First-principles data

## amorphous InGaO_x (In/Ga = 1/2), O atom (bonded to 3 Ga; 3.61 Å from the defect) at interstitial H (charge -1; as a hydroxyl; nearest metals Ga at 2.3 Å, Ga at 2.5 Å, Ga at 2.5 Å, Ga at 2.6 Å and In at 3.0 Å)
DFT-r2SCAN results
remark: such values missed their lab check; a learned potential made the glass; metals trap two of the electrons, and in HSE06 such forms are almost never as stable as charge +1; includes a lasting rearrangement of the glass
quadrupole coupling C_Q of ¹⁷O: 4.61 MHz
field-gradient asymmetry η: 0.81

## rutile SnO2 (P42/mnm), Y on Sn's site
DFT-HSE06 results
displacement of the Y atom from the lattice site (charge +1): 0.32 Å

## m-ZrO2, interstitial C, net spin 0 μB at charge 0 and 1 μB at charge -1, in a metastable form at charge 0
DD-r2SCAN results
remark: one charge is never the lowest (negative U); a lower electronic state was found; the host also self-traps holes; such values missed their lab check
emission width at 0 K (hole capture at charge -1): 0.62 eV

## GaN with 33.3% cation-site Lu doping in the layered-hexagonal (h-BN-type) phase, layers held planar, clamped to the wurtzite phase's (0001) plane at 0% biaxial strain, one quasi-random Ga32Lu16N48 cell
r2SCAN+rVV10 results
remark: not checked against measurements
energy relative to the wurtzite film: 342.5 meV per formula unit